According to r2SCAN+rVV10, CdAlSbTe in R3m has a phononic thermal conductivity κ_ph parallel to the crystallographic a axis at 300 K from the BTE at the r2SCAN level of 9.03 W/(m K), a κ_lat,b (300 K, BTE, r2SCAN) of 9.03 W/(m K), a lattice thermal conductivity κ_L in the c direction at 300 K from the phonon BTE with the r2SCAN functional of 6.47 W/(m K), a cutoff MFP giving half of the total lattice thermal conductivity at 300 K by the BTE with the r2SCAN meta-GGA of 53.0 nm, a directionally averaged lattice thermal conductivity κ_l at 300 K for a monoisotopic composition (Peierls–Boltzmann equation, r2SCAN) of 8.33 W/(m K) and a four-phonon scattering rate of heat-carrying phonons normalized to their total rate at 300 K (Boltzmann equation, r2SCAN functional) of 21.6 %.
According to r2SCAN, SmHfZr4GeNbO16 in P1 has a phononic thermal conductivity κ_ph parallel to the crystallographic a axis at 300 K from the BTE at the r2SCAN level of 2.62 W/(m K), a κ_lat,b (300 K, BTE, r2SCAN) of 2.41 W/(m K), a lattice thermal conductivity κ_L in the c direction at 300 K from the phonon BTE with the r2SCAN functional of 1.22 W/(m K), a cutoff MFP giving half of the total lattice thermal conductivity at 300 K by the BTE with the r2SCAN meta-GGA of 3.6 nm, a directionally averaged lattice thermal conductivity κ_l at 300 K for a monoisotopic composition (Peierls–Boltzmann equation, r2SCAN) of 2.09 W/(m K) and a four-phonon scattering rate of heat-carrying phonons normalized to their total rate at 300 K (Boltzmann equation, r2SCAN functional) of 11.2 %.
At the r2SCAN level, Ti3Sn7O20 in Cmmm shows a phononic thermal conductivity κ_ph parallel to the crystallographic a axis at 300 K from the BTE at the r2SCAN level of 15.48 W/(m K), a κ_lat,b (300 K, BTE, r2SCAN) of 14.59 W/(m K), a lattice thermal conductivity κ_L in the c direction at 300 K from the phonon BTE with the r2SCAN functional of 18.67 W/(m K), a cutoff MFP giving half of the total lattice thermal conductivity at 300 K by the BTE with the r2SCAN meta-GGA of 58.1 nm, a directionally averaged lattice thermal conductivity κ_l at 300 K for a monoisotopic composition (Peierls–Boltzmann equation, r2SCAN) of 16.61 W/(m K) and a four-phonon scattering rate of heat-carrying phonons normalized to their total rate at 300 K (Boltzmann equation, r2SCAN functional) of 4.0 %.